Simulation summary

InS (indium monosulfide) (Pnnm), C_S defect, doped with 12.5% carbon by HISS → calculated widest gap near the Fermi level 1.393 eV, calculated gap between filled and empty levels 1.221 eV; vs measured: undoped InS (orthorhombic, Pnnm): band gap 1.9 eV
antiperovskite SnCa3O (Pm-3m), Ba_Ca defect, on 1 of 21 sublattice sites by HSE12+SOC → calculated widest gap near the Fermi level 0.249 eV, calculated gap between filled and empty levels 0.249 eV
PtSrPoO6 (P312) by r2SCAN0 → calculated widest gap near the Fermi level 3.280 eV, calculated gap between filled and empty levels 3.280 eV
Ba2SrCl6 (P-62m), Se substituting for Cl (12-fold site), 1 in 36 by AM05 → calculated widest gap near the Fermi level 3.135 eV, calculated gap between filled and empty levels 0.168 eV
YGaAl6N8 (P-42m), neutral Al vacancy (site 1 of 3), 32-atom cell by DFT-r2SCAN (remark: doubtful: the cell, or its vacuum, may be too small for this result) → calculated widest gap near the Fermi level 1.204 eV, calculated gap between filled and empty levels 0.703 eV
TlCsBr2 (R-3m), Cl_Br defect, on 1 of 14 sublattice sites by DFT-HSE06 → calculated widest gap near the Fermi level 4.161 eV, calculated gap between filled and empty levels 4.161 eV
CsRb2YI6 (R3) by RS-DDH → calculated widest gap near the Fermi level 6.110 eV, calculated gap between filled and empty levels 6.110 eV
SiGe (P1) by SCAN → calculated widest gap near the Fermi level 0.697 eV, calculated gap between filled and empty levels 0.697 eV; vs measured: Si0.5Ge0.5 (alloy, amorphous): optical gap 1.45 eV (film, hydrogenated a-Si,Ge:H, about 50 at.% Ge, glow discharge, Tauc plot)
Sr2H2BrI (P4mm) by DFT-HSE06 → calculated widest gap near the Fermi level 4.530 eV, calculated gap between filled and empty levels 4.530 eV
Ga8P2As5Sb (Pm), Si_Ga defect (site 5 of 8), on 1 of 16 sublattice sites by DFT-HSE06 → calculated widest gap near the Fermi level 0.533 eV, calculated gap between filled and empty levels 0.000 eV
Zn6S5Se (C2), neutral S vacancy (site 3 of 3), 36-atom cell by PBE0 → calculated widest gap near the Fermi level 3.395 eV, calculated gap between filled and empty levels 3.395 eV
Al2CuLiSe4 (I-4), neutral Al_Cu defect, simulation box of 64 atoms by DFT-PBEsol → calculated widest gap near the Fermi level 1.460 eV, calculated gap between filled and empty levels 0.000 eV